{"compound": "rhombohedral yttrium monochloride", "space_group": "R-3m, no. 166", "method": "r²SCAN+rVV10", "net magnetization [μB per atom]": 0.00}
{"compound": "Co7Al3", "space_group": "C2/m", "method": "r²SCAN + SOC", "magnetic anisotropy energy density [MJ/m³]": 0.060, "MAE [meV per magnetic atom]": 0.0061, "μ₀H_a [T]": 0.14, "magnetic hardness parameter √(K/(μ₀M_s²))": 0.25, "theoretical (BH)_max [kJ/m³]": 104}
{"compound": "niobium nitride contact on H-terminated diamond(001)", "method": "r²SCAN", "specific interfacial energy [J m-2]": 1.67}
{"compound": "tetragonal Al2Rh4NiMg", "space_group": "P4/mmm, no. 123", "method": "r²SCAN + SOC", "MAE [meV per magnetic atom]": -0.14}
{"compound": "orthorhombic PtIr2Mg3Y2La", "space_group": "Amm2, no. 38", "method": "r²SCAN", "EFG Vzz (La) [×10²¹ V/m²]": -0.93, "quadrupole asymmetry parameter for lanthanum": 0.82, "La quadrupolar coupling magnitude [MHz]": 4.63, "highest La NQR frequency [MHz]": 0.921}
{"compound": "monoclinic Zr4CS", "space_group": "C2/m, no. 12", "method": "r²SCAN", "ρλ figure of merit along the worst transport axis [×10⁻¹⁶ Ω m²]": 42.2}
{"compound": "tetragonal Ni12Sc", "space_group": "I4/mmm, no. 139", "method": "r²SCAN + SOC", "magnetic anisotropy energy density [MJ/m³]": 0.023, "MAE [meV per magnetic atom]": 0.0018}
{"compound": "tetragonal InAu2Ba2", "space_group": "P4/mbm, no. 127", "method": "r²SCAN", "Au quadrupolar coupling magnitude [MHz]": 349, "highest Au NQR frequency [MHz]": 179}
{"compound": "rhombohedral InNi2BiO6", "space_group": "R3, no. 146", "method": "r²SCAN", "TC [K]": 150, "mean-field ordering temperature [K]": 207, "Curie-Weiss temperature θCW [K]": -215, "energy width of the spin-wave spectrum [meV]": 59}
{"compound": "trigonal V4Ti2O9", "space_group": "P-3c1, no. 165", "method": "r²SCAN+U shifted to the HSE06 gap", "α at 589 nm (direct transitions only) [per μm]": 37}
{"compound": "tetragonal ZnAuIrHf", "space_group": "I-4m2, no. 119", "system": "Ir-193 Mossbauer data", "method": "r²SCAN", "quadrupole splitting ΔEQ of Ir [mm/s]": -2.62, "EFG Vzz (Ir) [×10²¹ V/m²]": -17.0, "quadrupole asymmetry parameter for iridium": 0.00}
{"compound": "amorphous Fe78B12Nb10", "method": "r²SCAN", "remark": "a learned potential made the glass; the density missed its lab check", "Young modulus [GPa]": 138.494, "mean coordination by solid-angle shells": 12.360, "mean bond length by solid-angle shells [Å]": 2.564}
{"compound": "zinc-blende beryllium telluride", "system": "I_Te defect, at the allowed chemical potentials that minimize its formation energy", "method": "r²SCAN with HSE06 band edges", "remark": "further charges may be stable", "defect formation energy ΔHD,q (q = -1, EF = EV) [eV]": 5.23}
{"compound": "full-Heusler Co2MnAl(100)/tetragonal krypton difluoride (101)", "method": "r²SCAN+rVV10 with HSE06 band edges", "remark": "this method failed a lab check: a barrier's change between two metals on one substrate", "electron barrier height [eV]": 0.48}
{"compound": "tantalum disilicide contact on InGaP2(001)", "method": "r²SCAN with HSE06 band edges", "remark": "this method failed a lab check: a barrier's change between two contacts on one III–V crystal; this method failed a lab check: a barrier's change between two nitrides or other such compounds on Si or Ge", "electron barrier height [eV]": 0.86, "hole barrier height [eV]": 0.88}
{"compound": "orthorhombic ZrInAgS4", "space_group": "Imma, no. 74", "method": "r²SCAN", "hole-polaron mass m_pol [m_e]": 0.95}
{"compound": "Y4IrZn3", "space_group": "P4/mmm", "method": "r²SCAN", "EFG Vzz (Ir) [×10²¹ V/m²]": -1.71, "quadrupole asymmetry parameter for iridium": 0.00, "Ir quadrupolar coupling magnitude [MHz]": 33.8, "highest Ir NQR frequency [MHz]": 16.9}
{"compound": "rhombohedral Co7Fe2Hf3", "space_group": "R-3m, no. 166", "method": "r²SCAN + SOC", "μ_orb of Fe (spins ∥ a) [μ_B]": 0.061}
{"compound": "Ca2NF", "space_group": "Fd-3m", "system": "interstitial H, in the growth that favours it most", "method": "r²SCAN with HSE06 band edges", "defect formation energy at mid-gap [eV]": 0.12}
{"compound": "rhombohedral lanthanum aluminum oxide", "space_group": "R-3c, no. 167", "system": "Hf_Al–N_O pair", "method": "HSE", "remark": "Hf_Al–N_O(+4) has rearranged away from the named sites; Hf_Al–N_O(+4) may not be converged", "transition level (4+/2+) above Ev [eV]": 1.04, "transition level (4+/2+) below Ec [eV]": 4.42}
{"compound": "rhombohedral zinc(II) selenide", "space_group": "R3m, no. 160", "method": "r²SCAN", "rms displacement of Zn along c at 298 K [Å]": 0.113, "root-mean-square displacement of zinc perpendicular to the c axis at 298 K [Å]": 0.113, "rms displacement of Se along c at 298 K [Å]": 0.096, "root-mean-square displacement of selenium perpendicular to the c axis at 298 K [Å]": 0.099}
{"compound": "Ba2ScIrO6", "space_group": "Fm-3m", "method": "r²SCAN", "spin-wave stiffness [meV Å²]": 331, "exchange stiffness parameter [pJ/m]": 2.0}
{"compound": "cubic lead selenide (111) deposited on orthorhombic strontium hydride (001)", "method": "r²SCAN+rVV10 with HSE06 band edges", "remark": "this method missed its lab check", "conduction band offset Ec(PbSe) − Ec(SrH2) [eV]": -2.09}
{"compound": "tetragonal IrRuBa2Ge2", "space_group": "P-4m2, no. 115", "method": "r²SCAN+rVV10", "EFG Vzz (Ru) [×10²¹ V/m²]": 3.31}